| Crystal | Space group | Method | V/N [Å³ per atom] |
|---|---|---|---|
| LuTc2GeC | Cmcm | r2SCAN | 15.1 |
| Zr2OsZn | Fm-3m | r2SCAN | 18.0 |
| In1 O4 Sr1 Tl1 | P21/m, no. 11 | r2SCAN | 13.9 |
| Be1 P2 Zn2 | P42/nmc, no. 137 | r2SCAN | 16.5 |
| La3 O12 Ti4 | Pmm2, no. 25 | r2SCAN | 12.4 |
| Cl1 F2 In3 | P21/m, no. 11 | r2SCAN+rVV10 | 22.0 |
| YGa3 | P63/mmc | r2SCAN | 19.2 |
| Ti6Sn2O | P-3m1 | r2SCAN | 16.1 |